First-principles data

r2SCAN predicts that monoclinic In6Ga2Sn (#12) has an average atomic basin volume of indium from Bader analysis of 26.0 Å3, an average atomic basin volume of gallium from Bader analysis of 21.1 Å3 and an average atomic basin volume of tin from Bader analysis of 28.7 Å3. r2SCAN gives tetragonal ZrMoN (#129) an average atomic basin volume of zirconium from Bader analysis of 11.6 Å3, an average atomic basin volume of molybdenum from Bader analysis of 17.0 Å3 and an average atomic basin volume of nitrogen from Bader analysis of 11.8 Å3.